{"compound": "ZrC", "space_group": "P6₃mc", "system": "relaxed from P63mc polymorph 2", "measured": "ZrC (B1, Fm-3m): formation enthalpy = -181.7 kJ/mol (298 K)", "method": "MACE-MPA-0 (machine-learned potential)", "ΔH_f [eV per atom]": -0.31}
{"compound": "ordered W₀.₅Mo₀.₅Si₂", "space_group": "Cmmm", "method": "GGA-PBEsol", "remark": "doubtful: it includes the strain energy of another functional's geometry", "ΔH_f [eV per atom]": -0.52}
{"compound": "AlTa₃", "space_group": "R3̄m", "measured": "AlTa3 (phase not stated): formation enthalpy = -37.2 kJ/mol (298 K, Knudsen effusion mass spectrometry)", "method": "MACE-MPA-0 (machine-learned potential)", "ΔH_f [eV per atom]": -0.08}
{"compound": "Li₂SrHfGe₂", "space_group": "P6̄2m", "method": "optB88-vdW", "remark": "doubtful: it includes the strain energy of another functional's geometry", "ΔH_f [eV per atom]": -0.52}